Calculated properties

## N$_{4}$O$_{3}$Si$_{3}$Y$_{2}$ (P-42$_{1}$m, #113)
DFT-r2SCAN results
vibrational free energy (50 K): 92 meV/atom
vibrational free energy (100 K): 91 meV/atom
vibrational free energy (200 K): 85 meV/atom
vibrational free energy (298 K): 72 meV/atom
vibrational free energy (600 K): 4 meV/atom
vibrational free energy (1000 K): -138 meV/atom

## InSbSe$_{4}$ (P2/m, #10)
r2SCAN+rVV10 results
vibrational free energy (50 K): 23 meV/atom
vibrational free energy (100 K): 18 meV/atom
vibrational free energy (200 K): -7 meV/atom
vibrational free energy (298 K): -43 meV/atom
vibrational free energy (600 K): -197 meV/atom
vibrational free energy (1000 K): -461 meV/atom